DFT results

amorphous In-Ga-Zn oxide (In:Ga:Zn = 3:2:1), O atom (bonded to 2 In and 1 Ga; 3.39 Å from the defect) at an O vacancy (charge 0; the missing O was bonded to 1 In and 2 Ga; nearest metals Ga at 1.5 Å, In at 1.9 Å, Ga at 2.2 Å, Ga at 3.4 Å and Ga at 3.5 Å); LAK on r2SCAN geometries (remark: such values missed their lab check; a learned potential made the glass); C_Q(¹⁷O): 5.53 MHz
amorphous multicomponent oxide with In, Ga and Zn cations in a mole ratio of 1:3:6, O atom (neighbours Ga at 1.84 Å (which has 4 O), Zn at 1.91 Å (4 O), Zn at 2.07 Å (4 O); 2.6 Å from the defect) at interstitial H (charge -1; as H on metal; nearest metals Zn at 1.6 Å, Zn at 1.8 Å, Ga at 2.5 Å, Zn at 3.1 Å and Zn at 3.3 Å); r²SCAN (remark: such values missed their lab check; a learned potential made the glass; usually not the lowest form at this charge); C_Q(¹⁷O): 4.56 MHz; asymmetry η_Q of the quadrupole coupling tensor: 0.09
amorphous multicomponent oxide with In, Ga and Zn cations in a mole ratio of 1:4:1, O atom (bonded to 1 In, 1 Ga and 1 Zn; 3.71 Å from the defect) at interstitial H (charge -1; as a hydroxyl; nearest metals Ga at 2.5 Å, Ga at 2.7 Å, In at 2.7 Å, In at 2.7 Å and Zn at 2.8 Å); LAK on r2SCAN geometries (remark: such values missed their lab check; a learned potential made the glass; metals trap two of the electrons, and in HSE06 such forms are almost never as stable as charge +1; includes a lasting rearrangement of the glass); C_Q(¹⁷O): 4.66 MHz
amorphous multicomponent oxide with In, Ga and Zn cations in a mole ratio of 2:1:3, O atom (bonded to 1 In, 1 Ga and 1 Zn; 3.60 Å from the defect) at interstitial H (charge -1; as a hydroxyl; nearest metals Zn at 2.3 Å, Zn at 2.4 Å, Zn at 2.5 Å, Zn at 2.6 Å and In at 2.8 Å); HSE06 on r2SCAN geometries (remark: such values missed their lab check; a learned potential made the glass; metals trap two of the electrons, and in HSE06 such forms are almost never as stable as charge +1; includes a lasting rearrangement of the glass); C_Q(¹⁷O): -4.25 MHz
amorphous multicomponent oxide with In, Ga and Zn cations in a mole ratio of 1:2:1, O atom (bonded to 2 Ga and 2 Zn; 3.65 Å from the defect) at an O vacancy with one H 3.9 Å away (charge -1; as H on metal; the missing O was bonded to 1 In, 2 Ga and 1 Zn; the metals nearest to the vacant site are Ga at 1.8 Å, In at 2.0 Å, In at 2.2 Å, Zn at 2.5 Å and In at 3.2 Å); r²SCAN (remark: such values missed their lab check; a learned potential made the glass; the structure isn't a minimum in HSE06; metals trap two of the electrons, and in HSE06 such forms are almost never as stable as charge +1; the sign means little, as η is near 1); C_Q(¹⁷O): 3.73 MHz; asymmetry η_Q of the quadrupole coupling tensor: 0.91
amorphous Ga-Zn oxide (Ga:Zn = 1:1), O atom (bonded to 1 Ga and 2 Zn; 2.05 Å from the defect) at interstitial H (charge -1; as a hydroxyl; nearest metals Zn at 2.4 Å, Zn at 2.5 Å, Ga at 2.6 Å, Ga at 2.8 Å and Zn at 3.0 Å); HSE06 on r2SCAN geometries (remark: such values missed their lab check; a learned potential made the glass; metals trap two of the electrons; includes a lasting rearrangement of the glass); C_Q(¹⁷O): 4.92 MHz
amorphous In-Ga oxide (In:Ga = 2:1), O atom (bonded to 3 In and 1 Ga; 2.74 Å from the defect) at an O vacancy with one H 4.1 Å away (charge -1; as H on metal; the missing O was bonded to 1 In and 2 Ga; the metals nearest to the vacant site are In at 1.6 Å, In at 1.6 Å, In at 2.9 Å, In at 3.2 Å and Ga at 3.5 Å); HSE06 on r2SCAN geometries (remark: such values missed their lab check; a learned potential made the glass; metals trap two of the electrons, and in HSE06 such forms are almost never as stable as charge +1); C_Q(¹⁷O): 1.75 MHz
amorphous Ga-Zn oxide (Ga:Zn = 5:1), O atom (bonded to 3 Ga at 1.82 to 1.98 Å) (the higher in coupling of 2 such), defect-free, quenched sample 6; r²SCAN (remark: such values missed their lab check; a learned potential made the glass); C_Q(¹⁷O): 5.81 MHz; asymmetry η_Q of the quadrupole coupling tensor: 0.06
amorphous Ga-Zn oxide (Ga:Zn = 2:1), O atom (of a hydroxyl; neighbours Ga at 1.89 Å (which has 4 O), Zn at 2.03 Å (4 O), Zn at 2.35 Å (3 O); H at 1.002 Å; 1.0 Å from the defect) at interstitial H (charge -1; as a hydroxyl; nearest metals Ga at 2.5 Å, Zn at 2.5 Å, Zn at 2.5 Å, Zn at 2.6 Å and Ga at 2.7 Å); LAK on r2SCAN geometries (remark: such values missed their lab check; a learned potential made the glass; metals trap two of the electrons; includes a lasting rearrangement of the glass; the sign means little, as η is near 1); C_Q(¹⁷O): -4.69 MHz; asymmetry η_Q of the quadrupole coupling tensor: 0.82
amorphous InZnO_x (In/Zn = 1/2), O atom (bonded to 2 In and 2 Zn; to 2 In and 3 Zn without the defect; 2.99 Å from the defect) at interstitial H (charge -1; as a hydroxyl; nearest metals Zn at 2.4 Å, Zn at 2.5 Å, In at 2.9 Å, Zn at 3.0 Å and In at 3.1 Å); HSE06 on r2SCAN geometries (remark: such values missed their lab check; a learned potential made the glass; it may ionize in a larger cell; metals trap two of the electrons, and in HSE06 such forms are almost never as stable as charge +1; includes a lasting rearrangement of the glass); C_Q(¹⁷O): 3.30 MHz
amorphous InZnO_x (In/Zn = 2/1), O atom (bonded to 2 In and 1 Zn; to 2 In and 2 Zn without the defect; 3.08 Å from the defect) at an O vacancy (charge +2; the missing O was bonded to 3 In and 1 Zn; nearest metals In at 2.3 Å, In at 2.3 Å, In at 2.6 Å, Zn at 2.7 Å and In at 3.3 Å); r²SCAN (remark: such values missed their lab check; a learned potential made the glass; includes a lasting rearrangement of the glass); C_Q(¹⁷O): 5.57 MHz; asymmetry η_Q of the quadrupole coupling tensor: 0.84
amorphous InGaZnO4 cooled from the melt at 3 K/ps, O atom (bonded to 2 In, 1 Ga and 1 Zn; 2.70 Å from the defect) at an O vacancy with one H 3.4 Å away (charge -1; as H on metal; the missing O was bonded to 2 Ga and 2 Zn; the metals nearest to the vacant site are Zn at 1.3 Å, Zn at 1.6 Å, Ga at 2.3 Å, In at 2.8 Å and Ga at 3.2 Å); HSE06 on r2SCAN geometries (remark: such values missed their lab check; a learned potential made the glass; it may ionize in a larger cell; metals trap two of the electrons, and in HSE06 such forms are almost never as stable as charge +1); C_Q(¹⁷O): 4.02 MHz
amorphous InGaO_x (In/Ga = 1/5), O atom (bonded to 3 Ga; 3.76 Å from the defect) at interstitial H (charge -1; as a hydroxyl; nearest metals Ga at 2.6 Å, In at 2.7 Å, Ga at 2.8 Å, Ga at 2.9 Å and Ga at 3.2 Å); LAK on r2SCAN geometries (remark: such values missed their lab check; a learned potential made the glass; metals trap two of the electrons, and in HSE06 such forms are almost never as stable as charge +1; includes a lasting rearrangement of the glass; the sign means little, as η is near 1); C_Q(¹⁷O): -4.11 MHz
amorphous InZnO_x (In/Zn = 1/5), O atom (bonded to 2 In and 2 Zn; 3.30 Å from the defect) at an O vacancy holding two H (charge 0; as two H on metals; the missing O was bonded to 4 Zn; nearest metals Zn at 1.9 Å, Zn at 1.9 Å, Zn at 2.3 Å, Zn at 2.4 Å and Zn at 3.1 Å); LAK on r2SCAN geometries (remark: such values missed their lab check; a learned potential made the glass); C_Q(¹⁷O): -2.05 MHz
amorphous multicomponent oxide with In, Ga and Zn cations in a mole ratio of 1:3:2, O atom (bonded to 2 In and 1 Ga; 2.73 Å from the defect) at an O vacancy (charge 0; the missing O was bonded to 2 In and 1 Ga; nearest metals In at 1.3 Å, In at 1.8 Å, Ga at 2.9 Å, Zn at 3.3 Å and Zn at 3.5 Å); HSE06 on r2SCAN geometries (remark: such values missed their lab check; a learned potential made the glass); C_Q(¹⁷O): 2.91 MHz
amorphous GaZnO_x (Ga/Zn = 1/5), O atom (bonded to 1 Ga and 3 Zn; to 1 Ga and 2 Zn without the defect; 3.61 Å from the defect) at interstitial H (charge -1; as a hydroxyl; nearest metals Zn at 2.4 Å, Zn at 2.5 Å, Zn at 2.5 Å, Zn at 2.6 Å and Ga at 2.8 Å); HSE06 on r2SCAN geometries (remark: such values missed their lab check; a learned potential made the glass; metals trap two of the electrons, and in HSE06 such forms are almost never as stable as charge +1; includes a lasting rearrangement of the glass; the sign means little, as η is near 1); C_Q(¹⁷O): 3.16 MHz